Compound; Space group; Theory; Remark; ΔH_mix relative to In3Al2P5 (Imm2) and In3Ga2P5 (Imm2) [meV atom⁻¹]
ordered In0.6Al0.2Ga0.2P; Cm; revPBE; doubtful: it includes the strain energy of another functional's geometry; 0.459